Computed values

formula	space group	system	functional	calculated band gap [eV]
RbGaSbH(11-20) surface	P3m1, No. 156	4.4 Å film	N12	1.34
PdAgS4	P2/c	(010) surface, 11.6 Å film	HISS	0.00
FeBiSbF8	Cm, No. 8	-	r2SCAN+rVV10	1.07
Zr3Rh2AuAl3 intermetallic	P-62m, No. 189	(10-10)-oriented surface, 12.5 Å film	HSE06 hybrid DFT	0.00
Ag2AuSn intermetallic	Cmcm, No. 63	-	SG4	0.00
PtSbAs	P213	-	HSE06 hybrid DFT	0.34
ZrS2I2	P-1	sheet, 3 layers	r2SCAN+D3(BJ)-ATM	1.59
Mg3Y3Ir2Au intermetallic	-	(10-10) film, about 13 Å thick (on the ordered crystal's own axes), with Sc for the outermost Y	r2SCAN meta-GGA	0.00
Ra2AuO3	Immm	(100) surface, 7.7 Å film	BEEF-vdW	0.00
CuHfP2	P4/nmm	(100) surface, 10.6 Å film	HSEsol	0.00
CaPdAuAl2 intermetallic	Fmm2, No. 42	-	LDA+SOC	0.00
NiAgCu3 intermetallic	R3m, No. 160	(11-20)-oriented surface, 3.9 Å film	r2SCAN+rVV10	0.00